crystal, system, functional, remark, ¹⁷O Fermi contact term [MHz], principal value of A(¹⁷O) with the smallest magnitude [MHz], intermediate-magnitude ¹⁷O A-tensor principal component [MHz], largest-magnitude principal component of the oxygen-17 hyperfine interaction [MHz]
InGaZnO4 in the amorphous phase, "O atom (neighbours Ga at 1.89 Å (which has 4 O), Zn at 1.93 Å (4 O), In at 2.02 Å (4 O); 3.0 Å from the defect) at an O vacancy with one H 4.1 Å away (charge 0; as H on metal; the missing O was bonded to 2 In, 1 Ga and 1 Zn; the metals nearest to the vacant site are In at 1.9 Å, In at 2.1 Å, Zn at 2.2 Å, Ga at 3.3 Å and Ga at 3.4 Å)", LAK on r2SCAN geometries, not checked against measurements; a learned potential made the glass; it may ionize in a larger cell; this form is never the stable one in HSE06, -40.0, -29.4, -29.6, -60.8